DFT results

According to TPSSh, tetragonal AgAu2VSe4 (silver gold vanadium selenide) (P-42m) has a calculated band gap of 0.96 eV.
According to r²SCAN-L, rhombohedral La8As5S3 (R-3m) has a calculated band gap of 0.00 eV.
According to r²SCAN, a Cu dopant on a Zn site (next to 4 S) in tetragonal CdZnSSe (P-4m2) (1 of 8 replaced) has a lattice constant a of 4.077 Å, a lattice constant c of 11.48 Å, a mean distance from the doped site to its 4 nearest neighbours of 2.328 Å and a change in volume per atom of -0.562 %.
At the PET-OMat-S (machine-learned potential) level, tetragonal MoFeRhNi intermetallic (I-4m2) shows a shear modulus (Hill average) of 96.71 GPa, a Young's modulus (Hill average) of 250.9 GPa, an elastic constant C11 of 258.7 GPa, an elastic constant C12 of 164.4 GPa, an elastic constant C13 of 170.1 GPa and an elastic constant C33 of 348.3 GPa.
According to r²SCAN, a Ga dopant on a Hg site (site 1 of 2) in monoclinic MgCd2Hg2Te5 (magnesium cadmium mercury telluride) (Cm) (1 of 6 replaced) has a lattice constant a of 15.23 Å, a lattice constant b of 4.687 Å, a lattice constant c of 11.26 Å, a mean distance from the doped site to its 4 nearest neighbours of 2.720 Å and a change in volume per atom of -0.169 %.
According to rVV10, trigonal SiTe (silicon monotelluride) (P-3m1) has a volume of 26.8 Å³ per atom.
At the HISS+SOC level, the (010) facet of monoclinic La3Al4Ge2 (lanthanum aluminum germanide) (C2/m) (6.5-Å-thick slab) shows a density of states within about 0.2 eV of the Fermi level of 0.457 states/eV per atom.
At the HSE06 level, the (11-20) facet of rhombohedral Ti3MoC3N (R3m) (6.0-Å-thick slab) shows a density of states within about 0.2 eV of the Fermi level of 0.332 states/eV per atom.
At the PBEsol level, La substituting for Sr (12-fold site) in Sr3In11 (C2/m) (1 in 6) shows a lattice constant a of 12.28 Å, a lattice constant b of 14.07 Å, a lattice constant c of 4.802 Å, a mean distance from the doped site to its 12 nearest neighbours of 3.607 Å and a change in volume per atom of -1.083 %.
According to MACE-MPA-0 (machine-learned potential), ScInLa2Se6 (Pm) has a volume of 28.5 Å³ per atom.
At the r²SCAN level, the (010) facet of orthorhombic Ti2Al intermetallic (Pnma) (9.0-Å-thick slab) shows a mean distance to the nearest neighbour of 2.764 Å, a distance between the film's outermost nuclei of 6.835 Å and a shortest distance between two atoms of 2.759 Å.
According to rVV10, CaC6 (P63/mmc) (remark: doubtful: it includes the strain energy of another functional's geometry) has a formation energy of -0.16 eV per atom.
At the PET-OMat-S (machine-learned potential) level, tetragonal Rh2NiInB (rhodium nickel indium boride) (P4/mmm) shows an elastic constant C44 of 53.12 GPa, a Poisson's ratio (Hill average) of 0.313, a longitudinal speed of sound in a polycrystal of 5.417 km/s, a transverse speed of sound in a polycrystal of 2.827 km/s and an elastic Debye temperature of 395.9 K.
According to HSE06+D3(BJ), a neutral Se-on-Br antisite in triclinic AuSe6Br2 (P-1) (27 atoms per supercell) (remark: doubtful: the average over energy may be far from the value at the Fermi level itself, and can even change the other way) has a density of states within about 0.4 eV of the Fermi level of 0.245 states/eV per atom.
At the HSE06 level, the (11-20) facet of rhombohedral Y2Ga2Se (yttrium gallium selenide) (R-3m) (8.2-Å-thick slab) shows a density of states within about 0.2 eV of the Fermi level of 0.364 states/eV per atom.
At the HSE06 level, the (101) facet of tetragonal Ti2Ru3Ga intermetallic (P4/mmm) (11.5-Å-thick slab) shows a work function of 3.71 eV.
At the LDA level, monoclinic Sc6Te3SeS2 (C2/m) shows a density of states within about 0.4 eV of the Fermi level of 0.506 states/eV per atom.
According to LDA (VWN), the (001) facet of tetragonal Hf2NbC3 (hafnium niobium carbide) (I4/mmm) (20.4-Å-thick slab) (remark: doubtful: it includes the strain energy of another functional's geometry) has a surface energy of 2.07 J/m².
According to HSE06, Cs2Cu2ZrTe4 (C222) has a calculated widest gap near the Fermi level of 2.007 eV and a calculated gap between filled and empty levels of 2.007 eV.
At the r²SCAN+D3(BJ)-ATM level, the (110) surface of Rh2ZnGe (Fm-3m) (10.6 Å film) shows a density of states within about 0.2 eV of the Fermi level of 0.355 states/eV per atom.
At the PBEsol level, tetragonal Mg2ZnCdS3Se (P4/mmm) shows a density of states within about 0.4 eV of the Fermi level of 0.093 states/eV per atom, a shear modulus (Hill average) of 45.01 GPa, a Young's modulus (Hill average) of 113.8 GPa, an elastic constant C11 of 142.4 GPa, an elastic constant C12 of 50.68 GPa and an elastic constant C13 of 47.86 GPa.
According to MS1, the (11-20) facet of trigonal Pb2CdSeTe2 (P3m1) (4.4-Å-thick slab) has an electron affinity of 3.77 eV.
At the LDA level, the (110) facet of cubic Ti2CoCu intermetallic (Fm-3m) (8.4-Å-thick slab) shows a work function of 4.28 eV.
At the OFR2 level, cubic TaMnCo2 intermetallic (Fm-3m) shows a density of states within about 0.4 eV of the Fermi level of 0.502 states/eV per atom, a spin polarisation near the Fermi level of 64.94 % and a largest spin moment on one atom of 3.484 μB.
At the LDA level, a Sc dopant on a Zr site in half-Heusler ZrPdGe (1 of 8 replaced) (remark: doubtful: it includes the strain energy of another functional's geometry) shows a substitution energy of 0.12 eV.
According to LDA, a Se dopant on a Ga site (site 1 of 2) in hexagonal gallium(III) sulfide (P61) (1 of 12 replaced) (remark: doubtful: it includes the strain energy of another functional's geometry) has a substitution energy of 3.31 eV.
At the r²SCAN level, an O dopant on a F site (site 1 of 6) in orthorhombic MgScAg2F7 (magnesium scandium silver fluoride) (Imm2) (1 of 28 replaced) shows a substitution energy of 3.54 eV.
At the HISS level, the (010) facet of monoclinic Ga3P2As (Cc) (5.8-Å-thick slab) shows a calculated band gap of 1.29 eV.
According to PBEsol, the (100) facet of orthorhombic chromium monoboride (5.8-Å-thick slab) has a density of states within about 0.2 eV of the Fermi level of 0.969 states/eV per atom.
At the HSE06 level, orthorhombic Sr5InGe2 (strontium indium germanide) (Fmmm) shows a density of states within about 0.4 eV of the Fermi level of 0.594 states/eV per atom.
According to GW (G0W0 from r²SCAN), a 2D sheet of orthorhombic Pd2Se3 (palladium selenide) (Cmcm) (3-layer stack) has a calculated band gap of 0.83 eV.
At the HISS level, a (100) film of CaPd4In2 (about 8 Å thick (on the ordered crystal's own axes), with Tl for the outermost In) shows a work function of 4.09 eV.